DFT results

According to HSE06@PBE, Sn2OS (space group P-4m2) has a calculated VBM–CBM gap of 0.65 eV.